First-principles data

Compound	Symmetry	Case	Functional	Remark	Result
tetragonal TiNbCN	I41md	Sb dopant on a Nb site (SbNb), substituted fraction x = 1/8	r²SCAN	-	lattice parameter a 4.392 Å; cell length c 8.815 Å; avg. dopant–NN distance (6 neighbors) 2.219 Å; per-atom volume change ΔV/V0 1.743 %
YbZnPb	P63mc	(10-10) surface, 8.1 Å film	r²SCAN	doubtful	N(E) within ~0.2 eV of EF 2.069 states/eV per atom
hexagonal Mg2Rh(10-10) surface	P-62m	19.4 Å thick layer	GGA-PBEsol	-	N(E) within ~0.2 eV of EF 0.359 states/eV per atom
Co3Cu5	R-3m	(11-20) surface, 6.2 Å film	r²SCAN	doubtful	spin polarization P close to the Fermi level -44.01 %
tetragonal MgHgSi2P4	I-4	Cd dopant on a Hg site (CdHg), substituted fraction x = 1/5	r²SCAN+SOC	doubtful: it includes the strain energy of another functional's geometry	substitution energy -0.5 eV
cubic TiMnFePt(110) surface	F-43m	8.5 Å thick layer	PET-OMat-S (machine-learned potential)	-	surface energy per unit area 1.9 J m⁻²
rhombohedral VZrCN	R-3m	neutral C vacancy defect (Va_C), 32-atom host supercell	r²SCAN	-	average outward displacement of the defect's nearest neighbors 0.102 Å; maximum displacement of a host atom from its unrelaxed position 0.188 Å
Cd4MgZnS6	P1	-	HSE	-	crystal density 4.218 g/cm^3; mean NN distance 2.441 Å; lattice parameter a 7.057 Å; lattice constant b 7.061 Å; cell length c 7.071 Å; mean separation ⟨d⟩ between magnesium and its 4 closest neighbors 2.443 Å
Zr6MoAg	C2/m	-	HSE	-	theoretical bandgap energy 0.0 eV
wolframite-type scandium tantalate	-	As dopant on a Sc site (AsSc), substituted fraction x = 1/4	MN12-SX	-	theoretical largest eigenvalue gap in the neighborhood of the Fermi level 4.159 eV; theoretical HOMO-LUMO energy gap ΔEHL 4.159 eV
hexagonal Nb2CoAl3(10-10) surface	P63/mmc	13.3 Å thick layer	r²SCAN-L	-	N(E) within ~0.2 eV of EF 0.639 states/eV per atom
tetragonal Lu2MoO6(101) surface	I-42m	3.9 Å thick layer	GGA-PBEsol	-	electron affinity (EA) 3.3 eV
Ti4VGa3	I4/mcm	(100) surface, 10.0 Å film	GGA-PBEsol	-	N(E) within ~0.2 eV of EF 1.119 states/eV per atom; spin polarization P close to the Fermi level 0.47 %; largest single-site spin moment (m_max) 0.588 μB
trigonal YAgSe2	P-3m1	-	MACE-MPA-0+D3(BJ) (machine-learned potential)	-	Hill shear modulus 23.51 GPa; VRH Young's modulus 63.17 GPa; c11 104.3 GPa; c12 51.46 GPa; c13 43.75 GPa; c33 118.8 GPa
monoclinic RbInAs	C2/m	Ge dopant on an In site (GeIn), substituted fraction x = 1/12	r²SCAN	-	lattice parameter a 11.31 Å; lattice constant b 4.458 Å; cell length c 8.069 Å; avg. dopant–NN distance (4 neighbors) 2.691 Å; per-atom volume change ΔV/V0 0.025 %
monoclinic In3Al3PAs5	Pm	Zn dopant on an Al site (ZnAl) (next to 3 As and 1 P), substituted fraction x = 1/6	GGA-PBEsol	-	substitution energy 1.0 eV
tetragonal K3NiO2(100) surface	P42/mnm	6.0 Å thick layer	HSE	-	theoretical bandgap energy 1.2 eV
RbClF	I4/mmm	-	r²SCAN	-	theoretical bandgap energy 3.4 eV
rhombohedral tin arsenide (SnAs)	R3m	two-dimensional crystal, 3L	DFT-LDA	-	cleavage energy Ecl 0.3 J m⁻²
tetragonal Sr2Ni4AlGe3	P-4m2	neutral antisite Al on the Ni sublattice (AlNi) (site 2 of 3), relative to the pure elements, supercell of 30 atoms	r²SCAN	-	E_f -0.1 eV
ScPt2In	-	thin film exposing the (110) face, ~9 Å thick	GGA-PBEsol	-	theoretical bandgap energy 0.0 eV
orthorhombic ordered Ta0.5Nb0.5Au(010) surface	Cmm2	4.2 Å thick layer	optB88-vdW	-	N(E) within ~0.2 eV of EF 0.668 states/eV per atom
cubic MgZrRhNi	F-43m	neutral antisite Rh on the Zr sublattice (RhZr), 32-atom host supercell	optB88-vdW	-	N(E) within ~0.4 eV of EF 0.686 states/eV per atom
Mg8SiGe3O16	Pm	-	OFR2	-	theoretical bandgap energy 3.9 eV